DFT results

With TASK, we obtain for the Si vacancy (V_Si) near the Al$_2$O$_3$/4H-SiC(0001) interface (interface 2: Al$_2$O$_3$ on C-face 4H-SiC(000-1), depth in SiC: 4.0 Å, nearest neighbors of site: 4 C) (remark: one site in one model; a metastable level in HSE06; the defect moves or rebonds away from this site; includes a wider rearrangement of the stack; involves a charge that breaks a bond of the interface's own; the same calculation in HSE06 missed its lab check) a (+1/0) charge transition level above the VBM of 4H-SiC of 1.06 eV.

With TASK, we obtain for the H interstitial near the SiO$_2$/4H-SiC(11-20) interface (2.2 Å deep in the amorphous SiO$_2$ measured from interface #1, number of O bonds 1 for charge +1 e and 1 for charge -1 e) (remark: one site in one model; one charge is only metastable; includes a wider rearrangement of the stack; the defect moves or rebonds away from this site; the H stays a proton, with its electrons on the stack's own atoms; its depth differs with its charge; the same calculation in HSE06 missed its lab check) a (+1/0) charge transition level above the VBM of 4H-SiC of 3.85 eV.